Formula, Symmetry, Functional, Result
Eu3InO6, Cmc21, DFT-r2SCAN, formation enthalpy -2.77 eV/atom
tetragonal Y5Au4Al, "P4/mmm, No. 123", DFT-r2SCAN, "lightness in the CIE L*a*b* color space 75; a* (CIELAB colour) 2; b* 7; CIE 1976 a,b chroma 8"